| formula | space group | theory | remark | result |
|---|---|---|---|---|
| Cu4Ga3Sn3 | P3m1 | MACE-MPA-0 (machine-learned potential) | - | elastic constant C44 24.98 GPa; Poisson's ratio (Hill average) 0.352; longitudinal speed of sound in a polycrystal 3.583 km/s; transverse speed of sound in a polycrystal 1.710 km/s; elastic Debye temperature 215.1 K |
| Sn4CGe3 | P3m1 | GFN1-xTB (tight binding) | - | elastic constant C44 12.42 GPa; Poisson's ratio (Hill average) 0.442; Vickers hardness (empirical estimate) 1.274 GPa; longitudinal speed of sound in a polycrystal 3.653 km/s; transverse speed of sound in a polycrystal 1.177 km/s; elastic Debye temperature 138.3 K |
| Co5Cu4Ge2Sb | P3m1 | PET-OMat-S (machine-learned potential) | - | elastic constant C44 29.63 GPa; Poisson's ratio (Hill average) 0.417; longitudinal speed of sound in a polycrystal 4.418 km/s; transverse speed of sound in a polycrystal 1.664 km/s; elastic Debye temperature 242.0 K |
| In2Ga2PSb3 | R-3m | r2SCAN | - | elastic constant C44 30.34 GPa; Poisson's ratio (Hill average) 0.317; longitudinal speed of sound in a polycrystal 3.858 km/s; transverse speed of sound in a polycrystal 1.998 km/s; elastic Debye temperature 230.8 K |
| BaRuPF | P4/nmm | PET-MAD-S 1.6 (machine-learned potential) | - | elastic constant C44 36.67 GPa; Poisson's ratio (Hill average) 0.254; longitudinal speed of sound in a polycrystal 4.593 km/s; transverse speed of sound in a polycrystal 2.638 km/s; elastic Debye temperature 323.7 K |
| MnCoTiSi2 | I-4m2 | r2SCAN | doubtful | elastic constant C44 74.43 GPa; orbital moment of the most magnetic element 0.022 μB; Poisson's ratio (Hill average) 0.285; longitudinal speed of sound in a polycrystal 6.627 km/s; transverse speed of sound in a polycrystal 3.636 km/s; elastic Debye temperature 507.3 K |
| Cs2PdNiH6 | P-3m1 | MACE-MPA-0 (machine-learned potential) | - | elastic constant C44 3.71 GPa; Poisson's ratio (Hill average) 0.342; longitudinal speed of sound in a polycrystal 3.243 km/s; transverse speed of sound in a polycrystal 1.588 km/s; elastic Debye temperature 209.7 K |
| SnB2MoO6 | R-3 | MACE-MPA-0 (machine-learned potential) | - | elastic constant C44 23.28 GPa; Poisson's ratio (Hill average) 0.345; longitudinal speed of sound in a polycrystal 5.115 km/s; transverse speed of sound in a polycrystal 2.486 km/s; elastic Debye temperature 364.1 K |